Crystal  System  Method  Remark  Result
vacant O site in amorphous InGaZnO4 (270 K/ps quench)  168-atom model no. 5  r2SCAN + transition-state theory  a learned potential made the glass; not checked against measurements; corrected for the glass's own relaxation; a lower path may be missing  trap-limited defect diffusivity at 100 °C as log10(D in cm²/s), E_F at the CBM, trapping in charge state 0 -15.3; trap-limited defect diffusivity at 200 °C as log10(D in cm²/s), E_F at the CBM, trapping in charge state 0 -12.6; trap-limited defect diffusivity at 300 °C as log10(D in cm²/s), E_F at the CBM, trapping in charge state 0 -11.0; trap-limited defect diffusivity at 400 °C as log10(D in cm²/s), E_F at the CBM, trapping in charge state 0 -9.9
interstitial H in amorphous In-Ga oxide (In:Ga = 1:5)  180-atom sample no. 4  HSE06 (relaxed in HSE06) + transition-state theory with r2SCAN prefactors  a learned potential made the glass; the activation energy is too high, to judge by measurements  trap-limited defect diffusivity at 100 °C as log10(D in cm²/s), E_F at the CBM, trapping in charge state -1 -18.8; trap-limited defect diffusivity at 200 °C as log10(D in cm²/s), E_F at the CBM, trapping in charge state -1 -15.0; trap-limited defect diffusivity at 300 °C as log10(D in cm²/s), E_F at the CBM, trapping in charge state -1 -12.6; trap-limited defect diffusivity at 400 °C as log10(D in cm²/s), E_F at the CBM, trapping in charge state -1 -10.9